Computed values

[DFT-LDA] ordered Mg0.5Cd0.5S [#160], under biaxial strain of -1.5% in the (0001) plane: volume = 22.6 Å3/atom
[GGA-PBEsol] Co3Ti2 [#139], at the lattice parameters of Fe2Co3: mean nearest-neighbor separation = 2.364 Å, mean bond length between the Ti site and its 8 nearest neighbours = 2.402 Å